Crystal & Case & Method & Remark & Result \\
\hline
reaction Ir(MeCp)(chd)* → Ir(MeCp)* + chd* on Ir(111) & chd: 1,3-cyclohexadiene & harmonic transition-state theory on r²SCAN+rVV10//rev-vdW-DF2 & the same calculation in rev-vdW-DF2 missed its lab check on barriers; the path may rise further; only an estimate, as no saddle converged & lg(k_fwd/s⁻¹) at 200 °C -1.7; lg(k_fwd/s⁻¹) at 300 °C 1.0; lg(k_fwd/s⁻¹) at 400 °C 3.0; log10 of the backward rate constant in site⁻¹ s⁻¹ at 300 °C and unit coverages -28.8; log10 of the probability of reaction per surface impingement from the gas at 300 °C -3.6 \\
reaction of adsorbed TiCl2 with adsorbed H to form adsorbed TiCl and adsorbed HCl on the Al-terminated (110) facet of Al3Ti & - & harmonic transition-state theory on optB88-vdW//rev-vdW-DF2 & the same calculation in rev-vdW-DF2 missed its lab check on barriers & log10 k_fwd (s⁻¹ per site, unit coverages) at 200 °C -7.4; log10 k_fwd (s⁻¹ per site, unit coverages) at 300 °C -3.6; log10 k_fwd (s⁻¹ per site, unit coverages) at 400 °C -0.9; log10 of the backward rate constant in site⁻¹ s⁻¹ at 300 °C and unit coverages 12.0 \\
*NH2N → *NHN + *H over Mo(110) & - & harmonic transition-state theory on rev-vdW-DF2 & this method missed its lab check on barriers & lg(k_fwd/s⁻¹) at 200 °C 3.9; lg(k_fwd/s⁻¹) at 300 °C 5.6; lg(k_fwd/s⁻¹) at 400 °C 6.7; log10 of the backward rate constant in site⁻¹ s⁻¹ at 300 °C and unit coverages -1.4 \\
the reaction C2H6* → 2 CH3* on Ru(0001) & - & harmonic transition-state theory on RPBE//rev-vdW-DF2 & the reactant is unbound in this method, so this means little & lg(k_fwd/s⁻¹) at 200 °C -12.8; lg(k_fwd/s⁻¹) at 300 °C -8.6; lg(k_fwd/s⁻¹) at 400 °C -5.6 \\
β-Mo2N(001) surface reaction Mo(NH2)F4(ad) + H(ad) → Mo(NH2)F3(ad) + HF(ad) (Mo/N termination) & - & harmonic transition-state theory on rev-vdW-DF2 & this method missed its lab check on barriers; the barrier may be too low, as DFT didn't follow the whole path & log10 k_fwd (s⁻¹ per site, unit coverages) at 200 °C -8.1; log10 k_fwd (s⁻¹ per site, unit coverages) at 300 °C -4.2; log10 k_fwd (s⁻¹ per site, unit coverages) at 400 °C -1.4; log10 of the backward rate constant in site⁻¹ s⁻¹ at 300 °C and unit coverages 5.6 \\
surface dissociation step AlF3* + * → AlF2* + F* on Al/Ni-terminated NiAl(110) & - & harmonic transition-state theory on r²SCAN+rVV10//rev-vdW-DF2 & the same calculation in rev-vdW-DF2 missed its lab check on barriers; no saddle was found on the path & lg(k_fwd/s⁻¹) at 200 °C 5.6; lg(k_fwd/s⁻¹) at 300 °C 7.2; lg(k_fwd/s⁻¹) at 400 °C 8.3; log10 of the backward rate constant in site⁻¹ s⁻¹ at 300 °C and unit coverages 13.1; log10 of the probability of reaction per surface impingement from the gas at 300 °C 0.0 \\
the reaction SiCl3* → SiCl2* + Cl* on Co/Si-terminated CoSi2(110) & - & harmonic transition-state theory on r²SCAN+rVV10//rev-vdW-DF2 & the same calculation in rev-vdW-DF2 missed its lab check on barriers & lg(k_fwd/s⁻¹) at 200 °C 11.2; lg(k_fwd/s⁻¹) at 300 °C 11.4; lg(k_fwd/s⁻¹) at 400 °C 11.6; log10 of the backward rate constant in site⁻¹ s⁻¹ at 300 °C and unit coverages 10.5 \\
elementary step H2* + Cl* → HCl* + H* on RuAl(100) with Al termination & - & harmonic transition-state theory on rev-vdW-DF2 & this method missed its lab check on barriers; probably too high; only an estimate, as no saddle converged & log10 k_fwd (s⁻¹ per site, unit coverages) at 200 °C -4.9; log10 k_fwd (s⁻¹ per site, unit coverages) at 300 °C -2.1; log10 k_fwd (s⁻¹ per site, unit coverages) at 400 °C -0.2 \\
reaction Al(hfac)(CH3)2* → Al(hfac)(CH3)* + CH3* on Al-terminated θ-CuAl2(001) & hfac: hexafluoroacetylacetonate & harmonic transition-state theory on rev-vdW-DF2 & this method missed its lab check on barriers; the barrier may be too low, as DFT didn't follow the whole path & lg(k_fwd/s⁻¹) at 200 °C 7.3; lg(k_fwd/s⁻¹) at 300 °C 8.3; lg(k_fwd/s⁻¹) at 400 °C 8.9; log10 of the backward rate constant in site⁻¹ s⁻¹ at 300 °C and unit coverages 4.6; log10 of the probability of reaction per surface impingement from the gas at 300 °C 0.0 \\
reaction Ta((CH3)3CN)(N(CH3)2)3* → Ta((CH3)3CN)(N(CH3)2)2* + N(CH3)2* on Al-terminated Al3Ta(110) & - & harmonic transition-state theory on optB88-vdW//rev-vdW-DF2 & the same calculation in rev-vdW-DF2 missed its lab check on barriers & lg(k_fwd/s⁻¹) at 200 °C 7.4; lg(k_fwd/s⁻¹) at 300 °C 8.5; lg(k_fwd/s⁻¹) at 400 °C 9.3; log10 of the backward rate constant in site⁻¹ s⁻¹ at 300 °C and unit coverages 1.4; log10 of the probability of reaction per surface impingement from the gas at 300 °C 0.0 \\
hydrogen transfer from adsorbed CH3CH to the Si-terminated (10-11) surface of hexagonal MoSi2 to form adsorbed CH2CH & - & harmonic transition-state theory on r²SCAN+rVV10//rev-vdW-DF2 & the same calculation in rev-vdW-DF2 missed its lab check on barriers & lg(k_fwd/s⁻¹) at 200 °C 4.6; lg(k_fwd/s⁻¹) at 300 °C 6.0; lg(k_fwd/s⁻¹) at 400 °C 7.0; log10 of the backward rate constant in site⁻¹ s⁻¹ at 300 °C and unit coverages 5.8 \\
surface dissociation step TiH(NH2)Cl* + * → TiH(NH2)* + Cl* on N/Ti-terminated TiN(100) & - & harmonic transition-state theory on rev-vdW-DF2 & this method missed its lab check on barriers & lg(k_fwd/s⁻¹) at 200 °C -0.7; lg(k_fwd/s⁻¹) at 300 °C 1.7; lg(k_fwd/s⁻¹) at 400 °C 3.3; log10 of the backward rate constant in site⁻¹ s⁻¹ at 300 °C and unit coverages 10.9 \\
ligand dissociation (Al(N(CH3)2)3F* → Al(N(CH3)2)2F* + N(CH3)2*) on the Al/Rh termination of RhAl(110) & - & harmonic transition-state theory on optB88-vdW//rev-vdW-DF2 & the same calculation in rev-vdW-DF2 missed its lab check on barriers; DFT didn't follow the whole path & lg(k_fwd/s⁻¹) at 200 °C 8.1; lg(k_fwd/s⁻¹) at 300 °C 8.9; lg(k_fwd/s⁻¹) at 400 °C 9.4; log10 of the backward rate constant in site⁻¹ s⁻¹ at 300 °C and unit coverages 4.0 \\
splitting of surface-bound SiBrCl3 into surface-bound SiCl3 and one bromine adatom on the silicon/titanium-terminated (131) face of C54 TiSi2 (a-axis shortest, c-axis longest) & - & harmonic transition-state theory on optB88-vdW//rev-vdW-DF2 & the same calculation in rev-vdW-DF2 missed its lab check on barriers; no saddle was found on the path & lg(k_fwd/s⁻¹) at 200 °C 12.8; lg(k_fwd/s⁻¹) at 300 °C 12.9; lg(k_fwd/s⁻¹) at 400 °C 13.0; log10 of the backward rate constant in site⁻¹ s⁻¹ at 300 °C and unit coverages -8.9; log10 of the probability of reaction per surface impingement from the gas at 300 °C 0.0 \\
elementary step Rh(PF3)* + * → Rh* + PF3* on Rh(211) & - & harmonic transition-state theory on r²SCAN+rVV10//rev-vdW-DF2 & the same calculation in rev-vdW-DF2 missed its lab check on barriers; no saddle, as the path falls straight to the products; the slab's lower magnetic state isn't used & lg(k_fwd/s⁻¹) at 200 °C 11.8; lg(k_fwd/s⁻¹) at 300 °C 11.9; lg(k_fwd/s⁻¹) at 400 °C 12.0; log10 of the backward rate constant in site⁻¹ s⁻¹ at 300 °C and unit coverages 11.1 \\
reaction ZrCl* → Zr* + Cl* on Si-terminated ZrSi2(021) (axes c < a < b) & - & harmonic transition-state theory on r²SCAN+rVV10//rev-vdW-DF2 & the same calculation in rev-vdW-DF2 missed its lab check on barriers & lg(k_fwd/s⁻¹) at 200 °C -3.7; lg(k_fwd/s⁻¹) at 300 °C -1.0; lg(k_fwd/s⁻¹) at 400 °C 1.0; log10 of the backward rate constant in site⁻¹ s⁻¹ at 300 °C and unit coverages 5.5 \\
splitting of chemisorbed CH2CH into adsorbed C2H2 and a hydrogen adatom on Si-terminated TaSi2(10-12) & - & harmonic transition-state theory on RPBE//rev-vdW-DF2 & - & lg(k_fwd/s⁻¹) at 200 °C 5.9; lg(k_fwd/s⁻¹) at 300 °C 7.1; lg(k_fwd/s⁻¹) at 400 °C 7.9; log10 of the backward rate constant in site⁻¹ s⁻¹ at 300 °C and unit coverages 7.3 \\
the reaction AlHCl2* → AlHCl* + Cl* on Al-terminated γ-TiAl(110) & - & harmonic transition-state theory on rev-vdW-DF2 & this method missed its lab check on barriers & lg(k_fwd/s⁻¹) at 200 °C 8.9; lg(k_fwd/s⁻¹) at 300 °C 9.6; lg(k_fwd/s⁻¹) at 400 °C 10.1; log10 of the backward rate constant in site⁻¹ s⁻¹ at 300 °C and unit coverages 11.7; log10 of the probability of reaction per surface impingement from the gas at 300 °C 0.0 \\
surface dissociation step AlH2(CH3)* + * → AlH(CH3)* + H* on Al/Sc-terminated Al3Sc(111) & - & harmonic transition-state theory on RPBE//rev-vdW-DF2 & - & lg(k_fwd/s⁻¹) at 200 °C 13.0; lg(k_fwd/s⁻¹) at 300 °C 13.1; lg(k_fwd/s⁻¹) at 400 °C 13.1; log10 of the backward rate constant in site⁻¹ s⁻¹ at 300 °C and unit coverages 10.1; log10 of the probability of reaction per surface impingement from the gas at 300 °C 0.0 \\
the reaction cyclo[CH(SiCl)CHCHCHCH]* → (Cp)* + SiCl* on Ni/Si-terminated NiSi(111) & - & harmonic transition-state theory on RPBE//rev-vdW-DF2 & the saddle has no imaginary mode on a rigid slab & lg(k_fwd/s⁻¹) at 200 °C 7.6; lg(k_fwd/s⁻¹) at 300 °C 8.5; lg(k_fwd/s⁻¹) at 400 °C 9.2; log10 of the backward rate constant in site⁻¹ s⁻¹ at 300 °C and unit coverages 0.1 \\
the reaction Ir(cyclo[CCHCHCHCH])(C2H4)2* → Ir(C2H4)2* + cyclo[CCHCHCHCH]* on Si-terminated IrSi(011) (axes b < a < c) & - & harmonic transition-state theory on RPBE//rev-vdW-DF2 & - & lg(k_fwd/s⁻¹) at 200 °C 6.0; lg(k_fwd/s⁻¹) at 300 °C 7.2; lg(k_fwd/s⁻¹) at 400 °C 8.2; log10 of the backward rate constant in site⁻¹ s⁻¹ at 300 °C and unit coverages 2.1 \\